First-principles data

MACE-MPA-0 (machine-learned potential) run on LiAsSe2 in #12 finished: lowest optical phonon frequency at Γ (imaginary shown as negative) = 49.38 cm-1
PBEsol run on EuIn2Bi2 in #164 finished: lowest optical phonon frequency at Γ (imaginary shown as negative) = 19.13 cm-1